DFT results

Task: estimate the LDA result for a 2D form of GeScSbSe4 (two layers, parallel, Se over Se).
Answer: E_vac − E_CBM 5.11 eV

Task: estimate the HSE06@PBE result for a 2D form of SnSb2Se2Te2.
Answer: calculated minimum vertical band gap 0.508 eV